rocksalt MgO, pseudomorphic (111) layer, equibiaxial strain +2%, crystal symmetry R3̄m, pseudocubic axis convention a ≤ b ≤ c; PBEsol on r2SCAN+rVV10 geometries (remark: not checked against measurements); site-averaged aa component of the Mg Born effective charge tensor: 1.98 e; mean magnesium dynamical effective charge along the b axis: 1.98 e; site-averaged BEC of Mg along c: 1.98 e; site-averaged aa component of the O Born effective charge tensor: -1.98 e; mean oxygen dynamical effective charge along the b axis: -1.98 e; site-averaged BEC of O along c: -1.98 e
anatase TiO₂ co-doped with 1 Mg on Ti and 2 F on O sites per 16 formula units, most favorable arrangement found, C2 symmetry, no external stress, a ≤ b in the ideal anatase frame; PBEsol on r2SCAN+rVV10 geometries (remark: not checked against measurements); site-averaged aa component of the Mg Born effective charge tensor: 2.29 e; mean magnesium dynamical effective charge along the b axis: 2.29 e; site-averaged BEC of Mg along c: 2.60 e; site-averaged aa component of the Ti Born effective charge tensor: 6.34 e; mean titanium dynamical effective charge along the b axis: 6.34 e; site-averaged BEC of Ti along c: 5.45 e
perovskite cell of 4 SrTiO₃ units with 1 of its strontium atoms replaced by magnesium, stress-free, space group Pm, pseudocubic axes a ≤ b ≤ c; PBEsol on r2SCAN+rVV10 geometries (remark: not checked against measurements); site-averaged aa component of the Mg Born effective charge tensor: 2.28 e; mean magnesium dynamical effective charge along the b axis: 2.33 e; site-averaged BEC of Mg along c: 2.31 e; site-averaged aa component of the Sr Born effective charge tensor: 2.45 e; mean strontium dynamical effective charge along the b axis: 2.46 e; site-averaged BEC of Sr along c: 2.65 e
(001) rs-MgO/rs-CaO SL, 3/1 cation-plane stacking, stress-free, P4/mmm, pseudocubic a ≤ b; PBEsol on r2SCAN+rVV10 geometries (remark: not checked against measurements); site-averaged aa component of the Mg Born effective charge tensor: 2.03 e; mean magnesium dynamical effective charge along the b axis: 2.03 e; site-averaged BEC of Mg along c: 2.04 e; site-averaged aa component of the Ca Born effective charge tensor: 2.45 e; mean calcium dynamical effective charge along the b axis: 2.45 e; site-averaged BEC of Ca along c: 2.08 e
(110) rs-MgO/rs-BeO SL, period of 4 + 2 cation layers, stress-free P21 structure, a ≤ b in pseudocubic notation; PBEsol on r2SCAN+rVV10 geometries (remark: not checked against measurements); site-averaged aa component of the Mg Born effective charge tensor: 1.98 e; mean magnesium dynamical effective charge along the b axis: 1.98 e; site-averaged BEC of Mg along c: 2.01 e; site-averaged aa component of the Be Born effective charge tensor: 1.63 e; mean beryllium dynamical effective charge along the b axis: 1.87 e; site-averaged BEC of Be along c: 1.78 e
NaCl-type MgO with 1 Be substituted for Mg per 16 formula units, coherent (001) layer, biaxial misfit strain um = +2%, Cm phase, pseudo-cubic axes ordered a ≤ b; PBEsol on r2SCAN+rVV10 geometries (remark: not checked against measurements); site-averaged aa component of the Mg Born effective charge tensor: 1.98 e; mean magnesium dynamical effective charge along the b axis: 1.98 e; site-averaged BEC of Mg along c: 1.95 e; site-averaged aa component of the Be Born effective charge tensor: 1.97 e; mean beryllium dynamical effective charge along the b axis: 1.97 e; site-averaged BEC of Be along c: 2.06 e
rock-salt MgO, (001) film clamped to the lattice of VN, space group I4/mmm, pseudocubic axes a ≤ b; PBEsol on r2SCAN+rVV10 geometries (remark: not checked against measurements); site-averaged aa component of the Mg Born effective charge tensor: 1.94 e; mean magnesium dynamical effective charge along the b axis: 1.94 e; site-averaged BEC of Mg along c: 1.97 e; site-averaged aa component of the O Born effective charge tensor: -1.94 e; mean oxygen dynamical effective charge along the b axis: -1.94 e; site-averaged BEC of O along c: -1.97 e
rocksalt MgO, (111) film clamped to the lattice of NbN, space group R-3m, pseudocubic axes a ≤ b ≤ c; PBEsol on r2SCAN+rVV10 geometries (remark: not checked against measurements); site-averaged aa component of the Mg Born effective charge tensor: 2.00 e; mean magnesium dynamical effective charge along the b axis: 2.00 e; site-averaged BEC of Mg along c: 2.00 e; site-averaged aa component of the O Born effective charge tensor: -2.00 e; mean oxygen dynamical effective charge along the b axis: -2.00 e; site-averaged BEC of O along c: -2.00 e